Calculations on monoclinic ordered LiGaSTe0.5Se0.5 [C2] with optB88-vdW (remark: doubtful: it includes the strain energy of another functional's geometry) yield an energy of mixing ΔE_mix (reference states: LiGaSTe and LiGaSSe, both in space group I212121) of 3.023 meV atom⁻¹.